We ran HSE06 hybrid DFT on trigonal BiPdSbO6 [P-31c] and found that its theoretical band gap E_g is 2.23 eV.
When monoclinic TlGdW2O8 [C2/c] is calculated with HSE06 hybrid DFT, the theoretical band gap E_g is 4.33 eV.
When Pd3BBi [Pm-3m] is calculated with HSE06 hybrid DFT, the theoretical band gap E_g is 0.00 eV.
When monoclinic C8H20N10Ni [P2_1/c] is calculated with r2SCAN+rVV10, the theoretical band gap E_g is 2.59 eV.